DFT results

1. scheelite-type LuO4V, Mo atom occupying a vanadium lattice site (Mo_V), defect formation energy minimized over growth conditions: r2SCAN with HSE06 band edges (remark: further charges may be stable) energy of defect formation with the Fermi level at the gap centre -1.13 eV
2. CePt6Th (P4/mmm, tetragonal): r2SCAN meta-GGA mean Bader charge on cerium atoms 1.64 e, mean Bader charge on thorium atoms 1.98 e, mean Bader charge on platinum atoms -0.60 e